Al3Cu2PtZr3 (space group P-62m, hexagonal), (10-10) surface plane, film thickness 22.7 Å by HSE12s => calculated energy gap 0.00 eV
Cu4Ni5Co (space group P4/mmm, tetragonal), (110) surface plane, film thickness 7.0 Å by PBEsol => calculated energy gap 0.00 eV
Rh3ZrGe2 (space group P63/mmc, hexagonal), (10-10) surface plane, film thickness 3.7 Å by r2SCAN => calculated energy gap 0.00 eV
Hg2Ca (space group P6/mmm, hexagonal), (11-20) surface plane, film thickness 9.8 Å by HSEsol => calculated energy gap 0.00 eV
GeSi6C (space group R3m, rhombohedral), (11-20) surface plane, film thickness 7.4 Å by r2SCAN => calculated energy gap 0.00 eV
MoWSSe3 (space group Pm, monoclinic), freestanding sheet, 2-layer by HSE06@PBE => calculated energy gap 1.60 eV
TiS2I2 (space group C2/m, monoclinic), freestanding sheet, 1 monolayer by HSE12s => calculated energy gap 1.77 eV
RuSnSe, (010) film, about 9 Å thick (on the ordered crystal's own axes) by HSE06 => calculated energy gap 0.00 eV
Sn2S3 (space group R-3) by DSH => calculated energy gap 0.91 eV; vs expt.: Sn2S3 (Pnma): band gap 1.09 eV
CdAt2 (space group R-3m, rhombohedral) by HSE06+D3 => calculated energy gap 2.20 eV
Mg2SeTe (space group R3m, rhombohedral) by HSE06 => calculated energy gap 2.61 eV
ZnAu2Mn, thin (110)-oriented layer, slab thickness of about 9 Å by HSE06 => calculated energy gap 0.00 eV
RbZnP (space group P-6m2) by SG4 => calculated energy gap 0.62 eV
SnPdS4 (space group P2/m, monoclinic), freestanding sheet, 2-layer by HSE12s => calculated energy gap 1.64 eV
half-Heusler RhThSb, (110) surface plane, film thickness 9.4 Å by HSE06 => calculated energy gap 0.76 eV
CaSr5SeTe5 (space group Cm, monoclinic) by TASK => calculated energy gap 3.11 eV
Co4FeMn5 (space group P4/mmm, tetragonal), (110) surface plane, film thickness 4.0 Å by PBEsol+DMFT => calculated energy gap 0.00 eV
CoRh4 (space group I4/m, tetragonal) by HISS => calculated energy gap 0.00 eV
MgRb2Cl2I2 (space group I4/mmm, tetragonal), (100) surface plane, film thickness 12.7 Å by PBEsol => calculated energy gap 3.23 eV
CoHfSi2 (space group Cmcm, orthorhombic), (001) surface plane, film thickness 7.8 Å by HSEsol => calculated energy gap 0.00 eV
Ni2VTiSi3Ge (space group C2/m, monoclinic) by r2SCAN => calculated energy gap 0.00 eV
GaNi4Y2Ge3 (space group P-4m2, tetragonal) by HSE06 => calculated energy gap 0.00 eV
Al2Sc2La (space group P4/mbm, tetragonal) by HSE06 => calculated energy gap 0.00 eV
GdFe2B2 (space group I4/mmm) by HSEsol => calculated energy gap 0.00 eV